Computed values

With r2SCAN meta-GGA, we obtain for the v_Si^{×} defect (site 3 of 5) in Ge7Si5 (space group #146) (24-atom supercell) a computed HOMO-LUMO gap of 0.000 eV.

Calculations on an InNbSi2(11-20) slab (space group #160) (t_film = 5.2 Å) with DFT-LDA yield a computed Eg of 0.00 eV.

With PET-OMat-S (machine-learned potential), we obtain for SnPbSi4C5Ge (space group Cm) a Hill shear modulus of 96.09 GPa, a Hill-averaged Young's modulus of 233.7 GPa, a highest Γ-point phonon frequency of the simulation cell of 812.8 cm⁻¹, a ΔH_mix relative to Sn2Si4C5Ge (Cm) and Pb2Si4C5Ge (Cm) of 6.529 meV/atom, a Voigt-Reuss-Hill Poisson ratio ν_VRH of 0.216 and a polycrystalline longitudinal sound velocity of 6.870 km s⁻¹.

Calculations on the v_P^{×} defect in Nb4CoP (space group #124) (24-atom supercell, elemental reference states) with PET-OMat-S (machine-learned potential) yield an energy of formation of 2.87 eV.

With GGA-PBEsol, we obtain for the Al_Sc^{×} defect in MgScAlO4 (space group #160) (28-atom supercell, elemental reference states) an energy of formation of 2.07 eV.

With GGA-PBE, we obtain for a Ba3Al2Si2(010) slab (space group #71) (t_film = 12.8 Å) an E_vac − EF of 3.09 eV.

Calculations on the v_Mg^{×} defect in tetragonal MgF2 (24-atom supercell) with r2SCAN meta-GGA (remark: doubtful) yield a net spin magnetization integrated over the cell of 2 μB and a maximum local spin moment of 0.419 μB.

Calculations on a WC-type NbN(11-20) slab (t_film = 10.3 Å) with DFT-LDA yield an electronic density of states near the Fermi level (within about 0.2 eV) of 0.445 states/eV per atom.

With GGA-PBEsol, we obtain for ordered Zr0.5Ti0.5Si (space group #31) an electronic density of states near the Fermi level (within about 0.2 eV) of 0.308 states/eV per atom.

With GGA-PBEsol, we obtain for the As_In^{×} defect in ordered In0.5Ga0.5As (space group #156) (36-atom supercell) a mean outward displacement of first-shell atoms from the defect site of -0.013 Å and a max. displacement of host atoms of 0.072 Å.

Calculations on the (11-20) surface of Pb2STe (space group R-3m) (4.4 Å film) with DFT-LDA yield a computed Eg of 1.43 eV.

With MACE-MPA-0 (machine-learned potential), we obtain for RbHg4As3 (space group #123) (remark: doubtful: it relaxed to a cell whose proportions differ from the given one's by over 8%) an average volume per atom of 27.6 Å^3/atom.

With GGA-PBEsol, we obtain for a ZnPtAs2(11-20) slab (space group #160) (t_film = 8.0 Å) a nearest-neighbor distance averaged over all atoms of 2.491 Å, a slab thickness between the outermost nuclei of 5.494 Å and a smallest interatomic separation of 2.478 Å.

With r²SCAN+D3(BJ), we obtain for a 2D sheet of ordered In0.25Ga0.75Se (space group #8) (1-layer) (remark: doubtful) a conduction band minimum below the vacuum level of 3.89 eV.

Calculations on the v_Si^{×} defect in NaAlSi2O6 jadeite (40-atom supercell) with PBEsol+D3(BJ) yield a net spin magnetization integrated over the cell of 4 μB and a maximum local spin moment of 1.139 μB.

Calculations on a Ni3Sn3Bi(010) slab (space group #8) (t_film = 10.2 Å) with GGA-PBEsol yield a surface energy γ of 1.09 J m-2.

With r2SCAN meta-GGA, we obtain for the v_Si^{×} defect (next to 4 Nb and 2 Pt) in NbPt2Si3 (space group #26) (24-atom supercell) a mean outward displacement of first-shell atoms from the defect site of -0.033 Å and a max. displacement of host atoms of 0.155 Å.

With GGA-PBEsol, we obtain for the Sb_Si defect in ordered Sn0.5Si0.5O2 (space group #82) (1 out of 5) a net spin magnetization integrated over the cell of 0.926 μB and a maximum local spin moment of 0.094 μB.

With r2SCAN meta-GGA, we obtain for the v_Al^{×} defect in InGaAlAs3 (space group #156) (24-atom supercell, elemental reference states) (remark: doubtful) an energy of formation of 4.07 eV.

With DFT-LDA, we obtain for a diamond-cubic Ge(001) slab (film thickness: 5.7 Å, termination: H) a conduction band minimum below the vacuum level of 2.80 eV.

With r2SCAN meta-GGA, we obtain for Cd substituting for In (site 2 of 6) in In6AlAs7 (space group P1) (1 in 12) a lattice parameter a of 4.252 Å, a cell parameter along the b axis of 9.594 Å, a lattice parameter c of 10.47 Å, an average nearest-neighbor distance at the 4-coordinate dopant site of 2.632 Å and a change in cell volume per atom of -0.134 %.

Calculations on ordered SnS1.5Se0.5 (space group #166) with r2SCAN meta-GGA yield a formation energy per atom of -0.49 eV per atom.

With AM05, we obtain for B2NAs (space group P3m1) an electronic density of states near the Fermi level (within about 0.4 eV) of 0.063 states/eV per atom.

With MACE-MPA-0 (machine-learned potential), we obtain for ordered Mg0.5Cd0.5S0.5Se0.5 (space group #156) an average volume per atom of 26.7 Å^3/atom.